First-principles data

[r²SCAN on HSE06 geometries] HfO2 (#29), N dopant on an O site, 0 charge state, spin-1/2, at the O site with 3 Hf neighbors at an average distance of 2.10 Å, near-C1 symmetry (remark: the electron may be partly the host's own): total spin population on the Hf atoms = -0.02 electrons, total spin population on the N atoms = 0.82 electrons, total spin population on the O atoms = 0.19 electrons